Rb2S [Pnma] was studied in r²SCAN, where its bulk modulus K equals 17 GPa. calcium metavanadate [No. 12] was studied in r²SCAN, where its crystal density equals 3.10 g/cm³, its energy relative to the most stable decomposition products equals -15 meV per atom and its cohesive energy equals 5.97 eV/atom. Within r2SCAN+U, orthorhombic Gd2TiO5 (remark: the magnetic order is undecided) is found to have a net magnetic moment μ of 0.00 μB per atom. Within HSE06, Sr2Bi2S5 [No. 62] is found to have a calculated minimum direct band gap of 1.80 eV and a calculated band gap with SOC of 1.27 eV. Within r2SCAN+rVV10, the (0001) surface of Bi2Sn2Te5 [P-3m1] is found to have an IP of 5.07 eV. Experiment gives ThO2 (Fm-3m) a formation enthalpy of -293.2 kcal/mol (face-centered cubic, 298 K). Within r²SCAN, fluorite thorium oxide is found to have a heat of formation of -4.19 eV/atom. CsLiCd3O4 [No. 8] was studied in r²SCAN, where its bulk modulus K equals 76 GPa. Within r2SCAN+DMFT at 600 K with a fixed double counting, Ti4Zn2O [Fd-3m] is found to have a magnetic-ion PDOS normalized to the total DOS at the poorer DMFT gap edge (0 when the gap is absent or determined by a wide band) of 0.00 %.